Simulation summary

| Formula | Space group | Case | Theory | Result |
|---|---|---|---|---|
| LiZrSb | P4/nmm | - | r2SCAN | compression modulus 39 GPa |
| LaIn₄ | Imma | (121) surface | r2SCAN | E_vac − EF 3.83 eV |